{"formula": "the aqueous reaction H2O2 + GeHF2(SiH3) → H2O + GeF2(OH)(SiH3)", "case": "undissociated molecules at 1 mol/L in pure water, no explicit solvent", "xc": "ωB97M-V/C-PCM//B3LYP-D4", "remark": "checked against only a few measurements", "free-energy change ΔG from reactants to products at 25 °C [kJ/mol]": -379.2}
{"formula": "transformation of HF plus GeH(OH)₂(GeH₃) into H₂ plus GeF(OH)₂(GeH₃) under aqueous conditions", "case": "1 M undissociated species in pure water, implicit solvent only", "xc": "ωB97M-V/SMD//B3LYP-D4", "remark": "checked against only a few measurements; the continuum hydrates HF too weakly", "free-energy change ΔG from reactants to products at 25 °C [kJ/mol]": -57.3, "electronic reaction energy [kJ/mol]": -54.0}
{"formula": "the aqueous reaction Si(CH3)(NH2)2(NHSiH3) + H2O → Si(OH)(CH3)(NH2)2 + SiH3(NH2)", "case": "undissociated molecules at 1 mol/L in pure water, no explicit solvent", "xc": "LC-ωPBE-D3(BJ)/SMD//B3LYP-D4", "remark": "checked against only a few measurements", "free-energy change ΔG from reactants to products at 25 °C [kJ/mol]": -37.4}
{"formula": "the aqueous reaction H2O + SiH(OH)(SiH3)(SnH3) → Si(OH)2(SiH3)(SnH3) + H2", "case": "undissociated molecules at 1 mol/L in pure water, no explicit solvent", "xc": "ωB97M-V/C-PCM//B3LYP-D4", "remark": "checked against only a few measurements", "free-energy change ΔG from reactants to products at 25 °C [kJ/mol]": -81.7}
{"formula": "the aqueous reaction H2O2 + Te(GeH3)(GeH2OH) → H2O + Te(GeH3)(OGeH2OH)", "case": "undissociated molecules at 1 mol/L in pure water, no explicit solvent", "xc": "PBE0-D3(BJ)/SMD//B3LYP-D4", "remark": "checked against only a few measurements", "free-energy change ΔG from reactants to products at 25 °C [kJ/mol]": -218.4}
{"formula": "the aqueous reaction NH3 + Si(OH)(SiH3)3 → Si(OH)(NH2)(SiH3)2 + SiH4", "case": "undissociated molecules at 1 mol/L in pure water, no explicit solvent", "xc": "ωB97M-V/C-PCM//B3LYP-D4", "remark": "checked against only a few measurements", "free-energy change ΔG from reactants to products at 25 °C [kJ/mol]": -59.6}
{"formula": "aqueous reaction Si(CH3)3(OSi(OH)3) + H2SO4 → Si(CH3)3(OS(O)2(OH)) + Si(OH)4", "case": "1 M undissociated species in pure water, implicit solvent only", "xc": "PBE0-D3(BJ)/SMD//B3LYP-D4", "remark": "checked against only a few measurements", "free-energy change ΔG from reactants to products at 25 °C [kJ/mol]": -5.6}
{"formula": "transformation of S(O)₂(OH)(OOH) plus SiH₂(SiH₃)₂ into H₂SO₄ plus SiH₂(SiH₃)(OSiH₃) under aqueous conditions", "case": "1 M undissociated species in pure water, implicit solvent only", "xc": "DLPNO-CCSD(T)/CBS//B3LYP-D4 plus ωB97M-V/SMD solvation", "remark": "checked against only a few measurements", "free-energy change ΔG from reactants to products at 25 °C [kJ/mol]": -518.3}
{"formula": "transformation of H₂O plus Ge(OH)₃(NH₂) into NH₃ plus Ge(OH)₄ under aqueous conditions", "case": "1 M undissociated species in pure water, implicit solvent only", "xc": "LC-ωPBE-D3(BJ)/SMD//B3LYP-D4", "remark": "checked against only a few measurements", "free-energy change ΔG from reactants to products at 25 °C [kJ/mol]": -20.1}
{"formula": "aqueous-phase reaction between NH₂OH and Sn(OH)₃(OSn(OH)₃) producing Sn(OH)₃(ONH₂) and Sn(OH)₄", "case": "1 M undissociated species in pure water, implicit solvent only", "xc": "ωB97M-V/C-PCM//B3LYP-D4", "remark": "checked against only a few measurements", "free-energy change ΔG from reactants to products at 25 °C [kJ/mol]": 9.1}
{"formula": "the aqueous reaction CH3COOH + SiF3(NHSiH3) → SiF3(OC(O)(CH3)) + SiH3(NH2)", "case": "undissociated molecules at 1 mol/L in pure water, no explicit solvent", "xc": "ωB97M-V/C-PCM//B3LYP-D4", "remark": "checked against only a few measurements", "free-energy change ΔG from reactants to products at 25 °C [kJ/mol]": 3.9}
{"formula": "aqueous-phase reaction between NH₃ and Si(OH)₃(OSiF(OH)₂) producing SiF(OH)₂(NH₂) and Si(OH)₄", "case": "1 M undissociated species in pure water, implicit solvent only", "xc": "ωB97M-V/C-PCM//B3LYP-D4", "remark": "checked against only a few measurements", "free-energy change ΔG from reactants to products at 25 °C [kJ/mol]": 49.0}
{"formula": "the aqueous reaction Br2 + GaCl2(NH2)(H2O) → NH2Br + GaBrCl2(H2O)", "case": "undissociated molecules at 1 mol/L in pure water, no explicit solvent", "xc": "PBE0-D3(BJ)/SMD//B3LYP-D4", "remark": "checked against only a few measurements", "free-energy change ΔG from reactants to products at 25 °C [kJ/mol]": 32.3}
{"formula": "the aqueous reaction H2SO4 + SiF(OH)2(OSiH3) → SiF(OH)2(OS(O)2(OH)) + SiH3(OH)", "case": "undissociated molecules at 1 mol/L in pure water, no explicit solvent", "xc": "r²SCAN-D4/SMD//B3LYP-D4", "remark": "checked against only a few measurements", "free-energy change ΔG from reactants to products at 25 °C [kJ/mol]": 28.7}
{"formula": "transformation of Si(CH₃)(OSiH₃)₃ plus H₂O into Si(OH)(CH₃)(OSiH₃)₂ plus SiH₃(OH) under aqueous conditions", "case": "1 M undissociated species in pure water, implicit solvent only", "xc": "r²SCAN-D4/SMD//B3LYP-D4", "remark": "checked against only a few measurements", "free-energy change ΔG from reactants to products at 25 °C [kJ/mol]": 4.5}
{"formula": "transformation of H₂O plus GeF₃(SnH₃) into GeF₃(OH) plus SnH₄ under aqueous conditions", "case": "1 M undissociated species in pure water, implicit solvent only", "xc": "ωB97M-V/SMD//B3LYP-D4", "remark": "checked against only a few measurements", "free-energy change ΔG from reactants to products at 25 °C [kJ/mol]": 50.0, "electronic reaction energy [kJ/mol]": 69.4}
{"formula": "aqueous reaction H2F2O2Si2 (SMILES F[Si]1(F)O[SiH2]O1) + H2O → SiF2(OH)(OSiH2OH)", "case": "1 M undissociated species in pure water, implicit solvent only", "xc": "r²SCAN-D4/SMD//B3LYP-D4", "remark": "checked against only a few measurements", "free-energy change ΔG from reactants to products at 25 °C [kJ/mol]": -110.7}
{"formula": "transformation of CH₃C(O)OOH plus SiF₃(CH₃) into CH₃COOH plus SiF₃(OCH₃) under aqueous conditions", "case": "1 M undissociated species in pure water, implicit solvent only", "xc": "ωB97M-V/SMD//B3LYP-D4", "remark": "checked against only a few measurements", "free-energy change ΔG from reactants to products at 25 °C [kJ/mol]": -309.8, "electronic reaction energy [kJ/mol]": -319.3}
{"formula": "transformation of HF plus GaCl₂(PH₂)(H₂O) into PH₃ plus GaFCl₂(H₂O) under aqueous conditions", "case": "1 M undissociated species in pure water, implicit solvent only", "xc": "r²SCAN-D4/SMD//B3LYP-D4", "remark": "checked against only a few measurements; the continuum hydrates HF too weakly", "free-energy change ΔG from reactants to products at 25 °C [kJ/mol]": -46.9}
{"formula": "transformation of H₂O plus SiH(OSiH₃)₃ into SiH₃(OH) plus SiH(OH)(OSiH₃)₂ under aqueous conditions", "case": "1 M undissociated species in pure water, implicit solvent only", "xc": "ωB97M-V/C-PCM//B3LYP-D4", "remark": "checked against only a few measurements", "free-energy change ΔG from reactants to products at 25 °C [kJ/mol]": 6.9}
{"formula": "transformation of H₂O₂ plus SiH(SiH₃)₃ into SiH(OOH)(SiH₃)₂ plus SiH₄ under aqueous conditions", "case": "1 M undissociated species in pure water, implicit solvent only", "xc": "ωB97M-V/SMD//B3LYP-D4", "remark": "checked against only a few measurements", "free-energy change ΔG from reactants to products at 25 °C [kJ/mol]": -46.1, "electronic reaction energy [kJ/mol]": -39.9}
{"formula": "transformation of HF plus SiF₃(CH₂SiH₃) into SiH₃(CH₃) plus SiF₄ under aqueous conditions", "case": "1 M undissociated species in pure water, implicit solvent only", "xc": "ωB97M-V/SMD//B3LYP-D4", "remark": "checked against only a few measurements; the continuum hydrates HF too weakly", "free-energy change ΔG from reactants to products at 25 °C [kJ/mol]": -93.4, "electronic reaction energy [kJ/mol]": -89.0}
{"formula": "transformation of HF plus SiF₂(SiH₃)₂ into SiF₃(SiH₃) plus SiH₄ under aqueous conditions", "case": "1 M undissociated species in pure water, implicit solvent only", "xc": "r²SCAN-D4/SMD//B3LYP-D4", "remark": "checked against only a few measurements; the continuum hydrates HF too weakly", "free-energy change ΔG from reactants to products at 25 °C [kJ/mol]": -154.2}
{"formula": "transformation of CH₃C(O)OOH plus GeHF(SiH₃)₂ into CH₃COOH plus GeF(OH)(SiH₃)₂ under aqueous conditions", "case": "1 M undissociated species in pure water, implicit solvent only", "xc": "r²SCAN-D4/SMD//B3LYP-D4", "remark": "checked against only a few measurements", "free-energy change ΔG from reactants to products at 25 °C [kJ/mol]": -363.9}
{"formula": "solution-phase reaction HCl + Y(OH)₂(OYF(OH)(H₂O))(H₂O) → YFCl(OH)(H₂O) + Y(OH)₃(H₂O) (H2O solvent)", "case": "1 M undissociated species in pure water, implicit solvent only", "xc": "PBE0-D3(BJ)/SMD//B3LYP-D4", "remark": "checked against only a few measurements", "free-energy change ΔG from reactants to products at 25 °C [kJ/mol]": -34.1}
{"formula": "transformation of H₂O plus SiH₃Cl into HCl plus SiH₃(OH) under aqueous conditions", "case": "1 M undissociated species in pure water, implicit solvent only", "xc": "ωB97M-V/SMD//B3LYP-D4", "remark": "checked against only a few measurements", "free-energy change ΔG from reactants to products at 25 °C [kJ/mol]": 5.7, "electronic reaction energy [kJ/mol]": 18.9}
{"formula": "transformation of H₃PO₄ plus InCl₂(NH₂)(H₂O) into NH₃ plus P(O)(OH)₂(OInCl₂(H₂O)) under aqueous conditions", "case": "1 M undissociated species in pure water, implicit solvent only", "xc": "ωB97M-V/C-PCM//B3LYP-D4", "remark": "checked against only a few measurements", "free-energy change ΔG from reactants to products at 25 °C [kJ/mol]": 6.8}
{"formula": "the aqueous reaction H2O + Al(OH)2(OAlF(OH)(H2O))(H2O) → AlF(OH)2(H2O) + Al(OH)3(H2O)", "case": "undissociated molecules at 1 mol/L in pure water, no explicit solvent", "xc": "LC-ωPBE-D3(BJ)/SMD//B3LYP-D4", "remark": "checked against only a few measurements", "free-energy change ΔG from reactants to products at 25 °C [kJ/mol]": 41.5}
{"formula": "aqueous reaction H3PO4 + [BF2(OH)(OSiH3)]⁻ → [P(O)(OH)2(OBF2(OH))]⁻ + SiH3(OH)", "case": "1 M undissociated species in pure water, implicit solvent only", "xc": "ωB97M-V/SMD//B3LYP-D4", "remark": "checked against only a few measurements", "free-energy change ΔG from reactants to products at 25 °C [kJ/mol]": -21.6, "electronic reaction energy [kJ/mol]": -29.3}
{"formula": "transformation of CH₃C(O)OOH plus Si(OH)(GeH₃)(SiH₃)₂ into CH₃COOH plus Si(OH)(SiH₃)₂(OGeH₃) under aqueous conditions", "case": "1 M undissociated species in pure water, implicit solvent only", "xc": "PBE0-D3(BJ)/SMD//B3LYP-D4", "remark": "checked against only a few measurements", "free-energy change ΔG from reactants to products at 25 °C [kJ/mol]": -423.0}
{"formula": "transformation of CH₃C(O)OOH plus SiF(OH)₂(SiH₃) into CH₃COOH plus SiF(OH)₂(OSiH₃) under aqueous conditions", "case": "1 M undissociated species in pure water, implicit solvent only", "xc": "ωB97M-V/SMD//B3LYP-D4", "remark": "checked against only a few measurements", "free-energy change ΔG from reactants to products at 25 °C [kJ/mol]": -547.5, "electronic reaction energy [kJ/mol]": -555.1}
{"formula": "aqueous-phase reaction between HCl and Hf(OH)₃(OHfF(OH)₂) producing HfFCl(OH)₂ and Hf(OH)₄", "case": "1 M undissociated species in pure water, implicit solvent only", "xc": "PBE0-D3(BJ)/SMD//B3LYP-D4", "remark": "checked against only a few measurements", "free-energy change ΔG from reactants to products at 25 °C [kJ/mol]": -31.6}